* tetragonal ZrSiO4 in I4_1/amd, #141, indium incorporated on the silicon sublattice (InSi), in the growth that favours it most, with chemical potentials relative to the elements of -2.98 eV for In and -7.11 eV for Si: r²SCAN with HSE06 band edges (remark: not converged with the cell's size; not checked against measurements) formation energy at the VBM for charge state +3 1.72 eV, formation energy at the VBM for charge state +2 2.03 eV, formation energy at the VBM for charge state 0 4.83 eV, formation energy at the VBM for charge state -1 5.78 eV, formation energy at the VBM for charge state -2 12.30 eV, formation energy at the VBM for charge state -3 17.37 eV
* aqueous H3O⁺-assisted acid hydrolysis of the Si-H bond in the Si model cluster SiH2(SiH3)-H, 3 further explicit waters, etchant at 1 mol/L, direct path with no adduct: ωB97M-V/SMD//B3LYP-D4 (remark: this method missed its lab check; probably too high, as the hydronium must stay beside the bond) ΔG of the reactant complex vs. separated reactants (25 °C) 33.0 kJ/mol, free energy barrier measured from the isolated reactants at 25 °C for forming Si–O and breaking Si–H with 2 H transfers 134.0 kJ/mol
* indium zinc oxide (amorphous, 1 In per 5 Zn), Zn atom (bonded to 4 O at 1.96 to 2.05 Å), defect-free, quenched sample 4: LAK on r²SCAN geometries (remark: such values missed their lab check; a learned potential made the glass) ⁶⁷Zn quadrupole coupling constant (C_Q) -17.1 MHz
* wurtzite AlN, carbon-zirconium pair (CN–ZrAl), charge 0, atom: Al with 3 N at 1.90 Å and 1 C at 1.92 Å, 1.9 Å from the defect: PBEsol ΔSCF on r²SCAN geometries (remark: such values missed their lab check, which had only other elements) Al 2p BE shift vs. pristine crystal -0.54 eV
* polar orthorhombic (Pca21) ZrO2 with Al on 12.5% of the cation sites and compensating vacancies on 3.12% of the O sites, with the dopants filling adjacent cation planes in turn, normal to the polar phase's b axis, stress-free, Zr28Al4O62 cell, uniform polarization reversal through the tetragonal structure: r²SCAN+rVV10 (remark: not checked against measurements; the polar phase is strongly distorted; the tetragonal structure is distorted; the reversed state isn't stable) ΔE‡ to reach the t phase 1.9 meV per formula unit
* hydrogenated amorphous silicon carbonitride (a-SiCN:H, 21 at.% H, Si46N32C26H28 cell), reaction Si-H + HBr → Si-Br + H2 of one molecule with one Si-H bond, at one 1.49 Å bond picked for a low product, with the attacked Si bonded to 1 H, 2 N and 1 C, and the leaving H to 1 Si, at the transition state: r²SCAN+rVV10 (remark: the glass is a bond-switching model) net charge on the attacked Si by Bader partitioning 2.84 e, net Bader charge on the departing H -0.44 e, Bader charge of the bromine from the molecule -0.53 e, transferred-H Bader charge 0.24 e
* amorphous In-Ga-Zn oxide (In:Ga:Zn = 2:1:2), O atom (bonded to 1 In and 3 Zn; 3.85 Å from the defect) at interstitial H (charge -1; as a hydroxyl; nearest metals Zn at 2.5 Å, In at 2.8 Å, In at 3.0 Å, In at 3.1 Å and Zn at 3.2 Å): r2SCAN (remark: not checked against measurements; a learned potential made the glass; metals trap two of the electrons, and in HSE06 such forms are almost never as stable as charge +1; without the cell's charged background, about 0.2 eV higher per unit of positive charge; with the core hole its sign may differ) O 1s binding energy shift in the initial-state approximation, relative to the O mean in the pristine film -0.28 eV, O 1s BE shift (initial state only, same atom, defective minus pristine) -0.14 eV
* monoclinic HfO2 in P21/c, W on Hf's site next to a vacancy of Hf, net spin 1 μB at charge +1 and 0 μB at charge 0, in a metastable form at charge 0: DD-r²SCAN (remark: one charge is never the lowest (negative U); from an extrapolated curve; such barriers missed their lab check, and real ones can be far lower) classical electron trapping barrier from configuration-coordinate potential energy curves, defect charge +1 before capture 1.93 eV
* Al2O3 layer on the (0001) surface of GaN, Al atom (bonded to 5 O at 1.81 to 1.98 Å; 2.3 Å from the defect's centre; 2.2 Å into the amorphous Al2O3 from the interface at the Ga face (0001) of GaN) at an O vacancy (charge +2; 1.1 Å into the amorphous Al2O3 from the interface at the Ga face (0001) of GaN) in a stack: r²SCAN ΔSCF on HSE06 geometries (remark: atoms' shifts narrowly missed their lab check; one small model of the interface; the glass has partly ordered; includes a wider rearrangement of the stack; the frozen core made Al's shifts 12% off in test molecules) ΔBE (Al 2p, same atom, with defect minus without) 0.53 eV
* cleavage of the Si–O bond by aqueous H2PO4⁻ in the Si(OSiH3)(OH)F-OSiH3 cluster model of SiO2, 3 further explicit waters, etchant at 1 mol/L, associative path: LC-ωPBE-D3(BJ)/SMD//B3LYP-D4 (remark: this method missed its lab check; the change with temperature is unreliable) log10 of the pseudo-first-order Eyring rate constant per bond in s⁻¹ at 80 °C and 1 mol/L etchant 6.2, log10 of the pseudo-first-order Eyring rate constant per bond in s⁻¹ at 160 °C and 1 mol/L etchant 5.5
* cubic PtAl2 in Fm-3m, #225, titanium diffusion via vacancies, on Al's site, paired with a vacancy of Al: optB86b-vdW on r²SCAN geometries (remark: not checked against measurements; activation energies built on it missed their lab check) Em (3D) 1.08 eV, highest transition-state energy among the impurity hops, referenced to the ground-state impurity–vacancy complex 0.97 eV
* GaN(10-10) clean surface, reaction NH3(g) → NH2* + H* (dissociative adsorption; NH2 goes to the Ga atom and H to the N atom) at two top atoms that face each other across a trough (bare Ga and bare N), 1.32 nm² cell: transition-state theory on r²SCAN+rVV10 (remark: this method missed its lab check on barriers) log10 of the rate constant in s⁻¹ from the adsorbed state at 700 °C 12.4